When substitutional W on Al sites at the RuAl(110)/TaN(0001) interface (WC-type TaN, Ta-terminated) (one solute atom per 1.51 nm², matched at 6:10 surface cells, rotated by 24.7°, TaN strained by 1.6% and -0.5%) is calculated with r2SCAN (remark: not checked against measurements; an idealized interface, with no sites tried inside the TaN; its electronic state is unsure; the host has moments that may be an artifact; the conductor would break within itself first), the surface segregation energy of a substitutional solute from bulk RuAl onto the RuAl fracture surface (< 0 when bound) is -0.12 eV.
When Mg_Ru substitutional defect at the coincidence-site interface of RuAl(110) and TiN(111) with Ti termination of TiN (one solute atom per 1.64 nm², matched at 13:21 surface cells, rotated by 11.3°, TiN strained by 1.7% and -1.2%) is calculated with r2SCAN (remark: not checked against measurements; an idealized interface, with no sites tried inside the TiN; the conductor would break within itself first), the surface segregation energy of a substitutional solute from bulk RuAl onto the RuAl fracture surface (< 0 when bound) is -1.53 eV.